DFT results

W₂MoO₉ (space group Cmmm), under biaxial strain of -4.5% in the (010) plane, other dimensions fixed / PBEsol (remark: doubtful) / mean electron effective mass 0.22 m_e
GeBi3SbSe7 (space group P3m1) / r²SCAN+rVV10 / mean electron effective mass 0.17 m_e
CdMgSSe (space group P3m1) / r2SCAN / mean electron effective mass 0.19 m_e
ordered Mg₀.₂₅Zn₀.₇₅Te (space group P6₃mc) / PBEsol / mean electron effective mass 0.11 m_e
cuprite Cu₂O / r2SCAN / mean electron effective mass 0.92 m_e; vs experiment: electron mass = 0.99 m_e (cuprite, polaron mass, before polaron correction)
BaSrTi₂O₆ (space group P4/mmm) / PBEsol / mean electron effective mass 0.56 m_e
WMoS3Se (space group P3m1) / GFN1-xTB (tight binding) / mean electron effective mass 1.03 m_e
W4SeTe7 (space group P3m1) / rev-vdW-DF2 (remark: doubtful) / mean electron effective mass 0.52 m_e